First-principles data

[transition-state theory on r2SCAN+rVV10] amorphous HfO2 with 6.7 OH per 100 Å² of surface, HfCl4 adsorbed on a full inhibitor layer of 1-hexyne (bound by BuCCH + OH* → C6H9* + H2O; 5.0 per nm²), less one molecule per cell,, 1.19 nm² supercell, gas pressure 10 Pa (remark: not checked against measurements; it binds more strongly between the inhibitors; one patch of a glass that a learned potential made; rates may be too high at low temperature; with estimated vibrations): log10 of the equilibrium fractional coverage of the molecular (non-dissociated) precursor state at 250 °C, ignoring its reactions = -7.7
[transition-state theory on HSE06-D3(BJ)//r2SCAN+rVV10] amorphous SiO2 with 4.1 OH per 100 Å² of surface, bis(1-dimethylamino-2-propoxo)nickel adsorbed on a full inhibitor layer of (dimethylamino)trimethylsilane (bound by SiMe3(NMe2) + H* → SiC3H9* + C2H7N; 2.8 per nm²), 1.45 nm² supercell, gas pressure 10 Pa (remark: not checked against measurements; crowded by its periodic images; one patch of a glass that a learned potential made; the slab has a lower form; with estimated vibrations): log10 of the equilibrium fractional coverage of the molecular (non-dissociated) precursor state at 250 °C, ignoring its reactions = -9.4